First-principles data

Task: estimate the r²SCAN result for CsGeO6Cl [P312].
Answer: elastic tensor component C<sub>44</sub> 13.81 GPa, Poisson's ratio (Hill) 0.299, longitudinal wave velocity of the polycrystalline aggregate 5.193 km/s, transverse sound velocity v<sub>t</sub> of the polycrystalline aggregate 2.781 km/s and Θ<sub>D</sub> (elastic) 376.9 K

Task: estimate the PET-OMat-S (machine-learned potential) result for V<sub>2</sub>Ti<sub>3</sub>Hf<sub>2</sub>N<sub>7</sub> [R3m].
Answer: elastic tensor component C<sub>44</sub> 169.9 GPa, Poisson's ratio (Hill) 0.264, longitudinal wave velocity of the polycrystalline aggregate 7.326 km/s, transverse sound velocity v<sub>t</sub> of the polycrystalline aggregate 4.149 km/s and Θ<sub>D</sub> (elastic) 637.9 K

Task: estimate the SevenNet-l3i5 (machine-learned potential) result for SnPb<sub>4</sub>CGe<sub>4</sub> [I-4m2].
Answer: elastic tensor component C<sub>44</sub> 10.15 GPa, Poisson's ratio (Hill) 0.401, longitudinal wave velocity of the polycrystalline aggregate 3.036 km/s, transverse sound velocity v<sub>t</sub> of the polycrystalline aggregate 1.233 km/s and Θ<sub>D</sub> (elastic) 134.3 K

Task: estimate the PET-OMat-S (machine-learned potential) result for Au<sub>2</sub>CuIn<sub>4</sub> [R-3m].
Answer: elastic tensor component C<sub>44</sub> 21.18 GPa, Poisson's ratio (Hill) 0.399, longitudinal wave velocity of the polycrystalline aggregate 2.953 km/s, transverse sound velocity v<sub>t</sub> of the polycrystalline aggregate 1.212 km/s and Θ<sub>D</sub> (elastic) 143.8 K

Q: What does r²SCAN give for Sc<sub>8</sub>Sn<sub>4</sub>TeSe<sub>3</sub> [R-3m]?
A: The elastic tensor component C<sub>44</sub> is 55.68 GPa, the Poisson's ratio (Hill) is 0.285, the longitudinal wave velocity of the polycrystalline aggregate is 4.631 km/s, the transverse sound velocity v<sub>t</sub> of the polycrystalline aggregate is 2.541 km/s and the Θ<sub>D</sub> (elastic) is 293.4 K.

Task: estimate the PET-MAD-S 1.6 (machine-learned potential) result for Li<sub>2</sub>CaAg<sub>2</sub>As<sub>2</sub> [R-3m].
Answer: elastic tensor component C<sub>44</sub> 20.25 GPa, Poisson's ratio (Hill) 0.264, longitudinal wave velocity of the polycrystalline aggregate 4.068 km/s, transverse sound velocity v<sub>t</sub> of the polycrystalline aggregate 2.305 km/s and Θ<sub>D</sub> (elastic) 287.0 K

Task: estimate the SevenNet-l3i5 (machine-learned potential) result for Zr<sub>6</sub>RuSi<sub>2</sub> [P-62m].
Answer: elastic tensor component C<sub>44</sub> 48.03 GPa, Poisson's ratio (Hill) 0.348, longitudinal wave velocity of the polycrystalline aggregate 5.156 km/s, transverse sound velocity v<sub>t</sub> of the polycrystalline aggregate 2.487 km/s and Θ<sub>D</sub> (elastic) 306.4 K

Q: What does PET-MAD-S 1.6 (machine-learned potential) give for Ga<sub>5</sub>N<sub>4</sub>As [R3m]?
A: The elastic tensor component C<sub>44</sub> is 69.01 GPa, the Poisson's ratio (Hill) is 0.289, the hardness (Vickers, empirical estimate) is 10.86 GPa, the longitudinal wave velocity of the polycrystalline aggregate is 6.327 km/s, the transverse sound velocity v<sub>t</sub> of the polycrystalline aggregate is 3.448 km/s and the Θ<sub>D</sub> (elastic) is 484.9 K.